DFT results

AlZr2Si2 (C2/c, no. 15) was studied in rMS-RPBEl, where its density of states within about 0.2 eV of the Fermi level equals 0.442 states/eV per atom.
Within r²SCAN, the (11-20) face of CuNi5 (P-6m2, no. 187) (3.7 Å thick film) is found to have a density of states within about 0.2 eV of the Fermi level of 0.926 states/eV per atom, a spin polarisation near the Fermi level of -63.40 % and a largest spin moment on one atom of 0.911 μB.
Within r²SCAN, the (101) face of AgTi2 (I4/mmm, no. 139) (14.1 Å thick film) is found to have a density of states within about 0.2 eV of the Fermi level of 0.854 states/eV per atom.
The (100) face of CoFeMn2 (I4/mmm, no. 139) (6.9 Å thick film) was studied in r²SCAN, where its density of states within about 0.2 eV of the Fermi level equals 1.213 states/eV per atom, its spin polarisation near the Fermi level equals -21.09 % and its largest spin moment on one atom equals 3.553 μB.
Within GGA-PBEsol, a (11-20) film of TiRhGe (about 9 Å thick (on the ordered crystal's own axes), with Cu for the outermost Rh) is found to have a density of states within about 0.2 eV of the Fermi level of 0.698 states/eV per atom.
Within GGA-PBEsol, the (001) surface of NiAuSn3 (P21/c) (8.4 Å film) is found to have a density of states within about 0.2 eV of the Fermi level of 0.378 states/eV per atom.
Within DFT-LDA, the (010) surface of La2C2O (C2/c) (6.4 Å film) is found to have a density of states within about 0.2 eV of the Fermi level of 0.496 states/eV per atom.
Within r²SCAN+SOC, VHf6As2 (P-62m, no. 189) is found to have a density of states within about 0.2 eV of the Fermi level of 0.695 states/eV per atom.